DFT results

Calculations on Cu incorporated on the Pt sublattice in cesium tetrachloroplatinate (space group P4/mmm) (sublattice concentration 1/4) with DFT (PBEsol) yield a total spin magnetic moment of the cell of 1 Bohr magnetons and a highest spin moment of any atom of 0.485 Bohr magnetons. With r2SCAN+rVV10, we obtain for Mn incorporated on the Cd sublattice (next to 2 S, 1 Se and 1 Te) in Cd6S4SeTe (space group P1) (sublattice concentration 1/12) a total spin magnetic moment of the cell of 5 Bohr magnetons and a highest spin moment of any atom of 4.364 Bohr magnetons. With DFT-LDA, we obtain for Ge incorporated on the P sublattice (next to 4 Ga) in AlGa5P4Sb2 (space group Pmm2) (sublattice concentration 1/8) (remark: doubtful) a total spin magnetic moment of the cell of 0.000 Bohr magnetons and a highest spin moment of any atom of 0.000 Bohr magnetons. Calculations on a neutral Rb monovacancy in Ca2KRbSb2 (space group P4mm) (supercell of 24 atoms) with LAK yield a total spin magnetic moment of the cell of 1 Bohr magnetons and a highest spin moment of any atom of 0.213 Bohr magnetons. Calculations on Hf incorporated on the vanadium sublattice in magnesium orthovanadate (space group Cmce) (sublattice concentration 1/4) with N12 yield a total spin magnetic moment of the cell of 1 Bohr magnetons and a highest spin moment of any atom of 0.269 Bohr magnetons. Calculations on Bi substituting for Sn in a sheet of SnTeS4 (1 in 12) with r2SCAN+rVV10 (remark: doubtful) yield a total spin magnetic moment of the cell of 1 Bohr magnetons. Calculations on Ag incorporated on the Hg sublattice in ordered Hg0.5Zn0.5O (space group I-42d) (sublattice concentration 1/8) with BEEF-vdW yield a total spin magnetic moment of the cell of 1 Bohr magnetons and a highest spin moment of any atom of 0.245 Bohr magnetons. With r2SCAN meta-GGA, we obtain for P incorporated on the O sublattice (next to 1 Ti) in potassium dititanate (space group C2/m) (sublattice concentration 1/20) a total spin magnetic moment of the cell of 1 Bohr magnetons and a highest spin moment of any atom of 0.453 Bohr magnetons. Calculations on a neutral Sc monovacancy (site 3 of 3) in In2Sc3YN6 (space group C2) (supercell of 36 atoms) with BLYP (remark: doubtful: the moment doesn't fit the electron count, so bands are partly filled on this k-mesh) yield a total spin magnetic moment of the cell of 1.185 Bohr magnetons and a highest spin moment of any atom of 0.164 Bohr magnetons. With r2SCAN meta-GGA, we obtain for As substituting for S (site 1 of 3) in monoclinic Ga2S3 (space group Cc) (1 in 24) a total spin magnetic moment of the cell of 1 Bohr magnetons and a highest spin moment of any atom of 0.399 Bohr magnetons. Calculations on Li incorporated on the Si sublattice in silicon dioxide (space group I-42d) (doped with 12.5% lithium) with optPBE-vdW yield a total spin magnetic moment of the cell of 3 Bohr magnetons and a highest spin moment of any atom of 0.508 Bohr magnetons. With DFT (PBEsol), we obtain for a neutral C monovacancy in ScLiC2O6 (space group R-3) (supercell of 30 atoms) a total spin magnetic moment of the cell of 2 Bohr magnetons and a highest spin moment of any atom of 0.627 Bohr magnetons. Calculations on Ni incorporated on the Rh sublattice in RhInSr3O6 (space group R-3c) (sublattice concentration 1/4) with r2SCAN meta-GGA yield a total spin magnetic moment of the cell of 1 Bohr magnetons and a highest spin moment of any atom of 1.032 Bohr magnetons. With HSE06 hybrid DFT, we obtain for Ni incorporated on the Cu sublattice in copper(II) chromite (space group I41/amd) (sublattice concentration 1/4) (remark: doubtful) a total spin magnetic moment of the cell of 23 Bohr magnetons and a highest spin moment of any atom of 2.878 Bohr magnetons. With TM, we obtain for Al substituting for Ge (site 1 of 5) in Sn5Ge5Si2 (space group P3m1) (1 in 15) (remark: doubtful) a total spin magnetic moment of the cell of 0.337 Bohr magnetons and a highest spin moment of any atom of 0.023 Bohr magnetons. Calculations on Li substituting for Mg (site 1 of 2) in MgBiO3 (space group R3) (1 in 8) with r2SCAN meta-GGA yield a total spin magnetic moment of the cell of 1 Bohr magnetons and a highest spin moment of any atom of 0.080 Bohr magnetons. Calculations on Cu substituting for Zn (site 1 of 2) in CdZn2Se3 (space group P3m1) (1 in 8) with r2SCAN meta-GGA (remark: doubtful: the moment doesn't fit the electron count, so bands are partly filled on this k-mesh) yield a total spin magnetic moment of the cell of 0.771 Bohr magnetons and a highest spin moment of any atom of 0.246 Bohr magnetons. With DFT-LDA, we obtain for O incorporated on the Cl sublattice (site 2 of 3) in MoSCl3 (space group P-1) (sublattice concentration 1/24) a total spin magnetic moment of the cell of 7 Bohr magnetons and a highest spin moment of any atom of 0.910 Bohr magnetons. Calculations on As incorporated on the Si sublattice in IrTaSi (space group F-43m) (sublattice concentration 1/16) with r2SCAN+D3(BJ)-ATM (remark: doubtful: the moment doesn't fit the electron count, so bands are partly filled on this k-mesh) yield a total spin magnetic moment of the cell of 0.778 Bohr magnetons and a highest spin moment of any atom of 0.039 Bohr magnetons. Calculations on neutral In on the P site (site 1 of 3) in Al2In4P3As3 (space group P3m1) (supercell of 48 atoms) with DFT-LDA (remark: doubtful) yield a total spin magnetic moment of the cell of 0.003 Bohr magnetons. Calculations on Nb incorporated on the Co sublattice in CsCl-type cobalt monosilicide (space group Pm-3m) (doped with 25% niobium) with DFT (PBEsol) (remark: doubtful) yield a total spin magnetic moment of the cell of 0.001 Bohr magnetons and a highest spin moment of any atom of 0.000 Bohr magnetons. Calculations on Co substituting for Cr in L12 CrPd3 (space group Pm-3m) (1 in 8) with DFT (PBEsol) (remark: doubtful) yield a total spin magnetic moment of the cell of 0.554 Bohr magnetons. With DFT (PBEsol), we obtain for a neutral Ba monovacancy in monoclinic CuBa2Si2O7 (supercell of 24 atoms) a total spin magnetic moment of the cell of 0.000 Bohr magnetons and a highest spin moment of any atom of 0.000 Bohr magnetons. With GAM, we obtain for Ni incorporated on the Cu sublattice in velikite (SnHgCu2S4) (sublattice concentration 1/8) a total spin magnetic moment of the cell of 1.075 Bohr magnetons and a highest spin moment of any atom of 0.768 Bohr magnetons.